Compound	Space group	Functional	Remark	ω_max(Γ) [1/cm]
orthorhombic barium zinc oxide (Ba3ZnO4)	Pnma	r²SCANh	without LO-TO splitting	543
thortveitite-type scandium digermanate	C2/m	r²SCAN0	without LO-TO splitting	1074